{"formula": "Co(CO)3* → Co(CO)2* + CO* on Si-terminated CoSi2(111) with 16.1 preadsorbed Si atoms/nm²", "case": "periodic surface cell of 1.12 square nanometres", "xc": "harmonic transition-state theory on RPBE//rev-vdW-DF2", "log₁₀ of the forward rate constant kf (s⁻¹) at 200 °C": 9.4, "log₁₀ of the forward rate constant kf (s⁻¹) at 300 °C": 10.0, "log₁₀ of the forward rate constant kf (s⁻¹) at 400 °C": 10.4, "log10 of the reverse rate constant in s⁻¹ at 300 °C, per site at unit coverages": 8.8}
{"formula": "TaBr5* + SiH3* -> TaBr4* + SiH3Br* on Si-terminated TaSi2 (10-12)", "xc": "harmonic transition-state theory on optB88-vdW//rev-vdW-DF2", "remark": "the same calculation in rev-vdW-DF2 missed its lab check on barriers; a lower path, on which other bonds change too, may exist; the barrier may be far too high, as the path may not begin at the reactant's lowest pose; only an estimate, as no saddle converged", "log10 of the forward rate constant in s⁻¹ at 200 °C, per site at unit coverages": -3.2, "log10 of the forward rate constant in s⁻¹ at 300 °C, per site at unit coverages": -0.3, "log10 of the forward rate constant in s⁻¹ at 400 °C, per site at unit coverages": 1.7, "log10 of the reverse rate constant in s⁻¹ at 300 °C, per site at unit coverages": 0.7}
{"formula": "CCHCHCC* → CHCHCC* + C* on Al/Rh-terminated RhAl(110)", "xc": "harmonic transition-state theory on r2SCAN+rVV10//rev-vdW-DF2", "remark": "the same calculation in rev-vdW-DF2 missed its lab check on barriers; the barrier may be too low, as DFT didn't follow the whole path", "log₁₀ of the forward rate constant kf (s⁻¹) at 200 °C": -7.3, "log₁₀ of the forward rate constant kf (s⁻¹) at 300 °C": -3.7, "log₁₀ of the forward rate constant kf (s⁻¹) at 400 °C": -1.2, "log10 of the reverse rate constant in s⁻¹ at 300 °C, per site at unit coverages": 5.6}
{"formula": "step from cyclo[CCHCHCHCHCH]* and O* (initial state) to cyclo[CCCHCHCHCH]* and OH* (final state) on the Ru(10-11) facet", "xc": "harmonic transition-state theory on rev-vdW-DF2", "remark": "this method missed its lab check on barriers", "log10 of the forward rate constant in s⁻¹ at 200 °C, per site at unit coverages": -1.8, "log10 of the forward rate constant in s⁻¹ at 300 °C, per site at unit coverages": 0.9, "log10 of the forward rate constant in s⁻¹ at 400 °C, per site at unit coverages": 2.8, "log10 of the reverse rate constant in s⁻¹ at 300 °C, per site at unit coverages": 3.8}
{"formula": "CH3C(O)2CHC(CH3)O* → acac* + O* on the Mo(110) surface", "case": "acac: acetylacetonate", "xc": "harmonic transition-state theory on optB88-vdW//rev-vdW-DF2", "remark": "the same calculation in rev-vdW-DF2 missed its lab check on barriers", "log₁₀ of the forward rate constant kf (s⁻¹) at 200 °C": 12.9, "log₁₀ of the forward rate constant kf (s⁻¹) at 300 °C": 12.9, "log₁₀ of the forward rate constant kf (s⁻¹) at 400 °C": 13.0, "log10 of the reverse rate constant in s⁻¹ at 300 °C, per site at unit coverages": 0.0}
{"formula": "elementary step CF3C(O)2CHC(O)CF(O)O* + * → CF3C(O)2CHCO* + OCFO* on Cu(111)", "xc": "harmonic transition-state theory on RPBE//rev-vdW-DF2", "log₁₀ of the forward rate constant kf (s⁻¹) at 200 °C": 10.2, "log₁₀ of the forward rate constant kf (s⁻¹) at 300 °C": 10.8, "log₁₀ of the forward rate constant kf (s⁻¹) at 400 °C": 11.3, "log10 of the reverse rate constant in s⁻¹ at 300 °C, per site at unit coverages": -8.3}
{"formula": "the reaction Si3H8* + I* → SiH3SiH2SiH2* + HI* on Si-terminated tetragonal MoSi2(112)", "xc": "harmonic transition-state theory on r2SCAN+rVV10//rev-vdW-DF2", "remark": "the same calculation in rev-vdW-DF2 missed its lab check on barriers", "log10 of the forward rate constant in s⁻¹ at 200 °C, per site at unit coverages": 0.6, "log10 of the forward rate constant in s⁻¹ at 300 °C, per site at unit coverages": 2.6, "log10 of the forward rate constant in s⁻¹ at 400 °C, per site at unit coverages": 4.1, "log10 of the reverse rate constant in s⁻¹ at 300 °C, per site at unit coverages": 8.2}
{"formula": "reaction SiCH3* + H* → CH4* + Si* on Si-terminated NbSi2(10-12)", "xc": "harmonic transition-state theory on rev-vdW-DF2", "remark": "this method missed its lab check on barriers", "log10 of the forward rate constant in s⁻¹ at 200 °C, per site at unit coverages": -10.3, "log10 of the forward rate constant in s⁻¹ at 300 °C, per site at unit coverages": -6.2, "log10 of the forward rate constant in s⁻¹ at 400 °C, per site at unit coverages": -3.3, "log10 of the reverse rate constant in s⁻¹ at 300 °C, per site at unit coverages": -2.3}
{"formula": "reaction Al(CH3CH(CH2)CH3)(dmap)* → Al(CH3CH(CH2)CH3)* + dmap* on Al/Ni-terminated NiAl(110)", "case": "dmap: 1-dimethylamino-2-propoxide", "xc": "harmonic transition-state theory on rev-vdW-DF2", "remark": "this method missed its lab check on barriers; the saddle has no imaginary mode on a rigid slab; a much lower path may exist; DFT didn't follow the whole path", "log₁₀ of the forward rate constant kf (s⁻¹) at 200 °C": -1.1, "log₁₀ of the forward rate constant kf (s⁻¹) at 300 °C": 1.4, "log₁₀ of the forward rate constant kf (s⁻¹) at 400 °C": 3.2, "log10 of the reverse rate constant in s⁻¹ at 300 °C, per site at unit coverages": 7.9}
{"formula": "Mo(NH)Br2(ad) → MoNBr2(ad) + H(ad) on β-Mo2N(001) (Mo/N-terminated)", "xc": "harmonic transition-state theory on r2SCAN+rVV10//rev-vdW-DF2", "remark": "the same calculation in rev-vdW-DF2 missed its lab check on barriers; a lower path, on which other bonds change too, may exist", "log₁₀ of the forward rate constant kf (s⁻¹) at 200 °C": 1.3, "log₁₀ of the forward rate constant kf (s⁻¹) at 300 °C": 3.5, "log₁₀ of the forward rate constant kf (s⁻¹) at 400 °C": 5.1, "log10 of the reverse rate constant in s⁻¹ at 300 °C, per site at unit coverages": 1.3}
{"formula": "CH2NH2* fragmentation step giving CH2* + NH2* on a HfN(100) slab with an Hf/N mixed termination", "xc": "harmonic transition-state theory on optB88-vdW//rev-vdW-DF2", "remark": "the same calculation in rev-vdW-DF2 missed its lab check on barriers; the program warned about an electronic state", "log₁₀ of the forward rate constant kf (s⁻¹) at 200 °C": 4.7, "log₁₀ of the forward rate constant kf (s⁻¹) at 300 °C": 6.4, "log₁₀ of the forward rate constant kf (s⁻¹) at 400 °C": 7.6, "log10 of the reverse rate constant in s⁻¹ at 300 °C, per site at unit coverages": 2.8}
{"formula": "AlH2Br_ads → AlH2_ads + Br_ads on aluminum-terminated Al3Ti(110)", "xc": "harmonic transition-state theory on optB88-vdW//rev-vdW-DF2", "remark": "the same calculation in rev-vdW-DF2 missed its lab check on barriers", "log₁₀ of the forward rate constant kf (s⁻¹) at 200 °C": 10.7, "log₁₀ of the forward rate constant kf (s⁻¹) at 300 °C": 11.1, "log₁₀ of the forward rate constant kf (s⁻¹) at 400 °C": 11.3, "log10 of the reverse rate constant in s⁻¹ at 300 °C, per site at unit coverages": 12.4, "log10 of the reactive sticking coefficient at 300 °C": 0.0}
{"formula": "the reaction NH2* → NH* + H* on N/Ti-terminated TiN(100)", "xc": "harmonic transition-state theory on r2SCAN+rVV10//rev-vdW-DF2", "remark": "the same calculation in rev-vdW-DF2 missed its lab check on barriers", "log₁₀ of the forward rate constant kf (s⁻¹) at 200 °C": -4.0, "log₁₀ of the forward rate constant kf (s⁻¹) at 300 °C": -1.2, "log₁₀ of the forward rate constant kf (s⁻¹) at 400 °C": 0.8, "log10 of the reverse rate constant in s⁻¹ at 300 °C, per site at unit coverages": 7.2}
{"formula": "elementary step *AlH(Me-amd) → *AlH + *Me-amd on Ni(111)", "case": "Me-amd: N,N'-dimethylacetamidinate", "xc": "harmonic transition-state theory on r2SCAN+rVV10//rev-vdW-DF2", "remark": "the same calculation in rev-vdW-DF2 missed its lab check on barriers", "log₁₀ of the forward rate constant kf (s⁻¹) at 200 °C": 10.6, "log₁₀ of the forward rate constant kf (s⁻¹) at 300 °C": 11.2, "log₁₀ of the forward rate constant kf (s⁻¹) at 400 °C": 11.7, "log10 of the reverse rate constant in s⁻¹ at 300 °C, per site at unit coverages": 11.3}
{"formula": "splitting of chemisorbed CH3CH2CH2C into adsorbed CH3CH2CHC and a hydrogen adatom on Si-terminated C54-type TiSi2(111)", "xc": "harmonic transition-state theory on r2SCAN+rVV10//rev-vdW-DF2", "remark": "the same calculation in rev-vdW-DF2 missed its lab check on barriers", "log₁₀ of the forward rate constant kf (s⁻¹) at 200 °C": 5.7, "log₁₀ of the forward rate constant kf (s⁻¹) at 300 °C": 6.9, "log₁₀ of the forward rate constant kf (s⁻¹) at 400 °C": 7.8, "log10 of the reverse rate constant in s⁻¹ at 300 °C, per site at unit coverages": 7.5}
{"formula": "the reaction cyclo[CH2CH2CHCHCH]* → CpH* + H* on Al/Sc-terminated Al3Sc(111)", "xc": "harmonic transition-state theory on optB88-vdW//rev-vdW-DF2", "remark": "the same calculation in rev-vdW-DF2 missed its lab check on barriers", "log₁₀ of the forward rate constant kf (s⁻¹) at 200 °C": 9.2, "log₁₀ of the forward rate constant kf (s⁻¹) at 300 °C": 9.7, "log₁₀ of the forward rate constant kf (s⁻¹) at 400 °C": 10.1, "log10 of the reverse rate constant in s⁻¹ at 300 °C, per site at unit coverages": 7.5}